| compound | symmetry | case | functional | remark | mean electron mass [m_e] | lab value |
|---|---|---|---|---|---|---|
| spinel cadmium aluminum oxide | Fd$\bar{3}$m, no. 227 | - | r²SCAN | - | 0.33 | - |
| Hf1 La1 Na1 O6 Ti1 | F$\bar{4}$3m, no. 216 | - | PBE | doubtful | 0.67 | - |
| ZrPtGe | F-43m | - | PBE | - | 1.10 | - |
| Ge3 In4 O14 Si1 | R$\bar{3}$m, no. 166 | -3% uniaxial deformation along [1$\bar{1}$00] | LDA | - | 0.19 | - |
| BST 50/50 (BaSrTi$_2$O$_6$) | P4/mmm, no. 123 | - | r²SCAN | - | 0.60 | - |
| O6 Pb2 Sn1 Ti1 | Fm$\bar{3}$m, no. 225 | at 6 GPa | r²SCAN | - | 0.29 | - |
| cadmoselite (cadmium(II) selenide) | - | - | PBE | - | 0.07 | electron mass 0.13 m_e (mean value) |
| LaYSc2O6 | Pm | at 4.5 GPa | PBE | - | 1.09 | - |
| C3 Si2 Sn1 | I$\bar{4}$m2, no. 119 | - | LDA | - | 0.28 | - |
| C1 N4 Si2 | Aea2, no. 41 | - | PBEsol | - | 1.00 | - |
| Al1 Cd1 In1 O4 | Imma, no. 74 | ε$_{biax}$ = -1.2% in the (001) plane | PBE | - | 0.21 | - |
| O5 Sn1 W1 | I4mm, no. 107 | - | PBEsol | doubtful | 1.09 | - |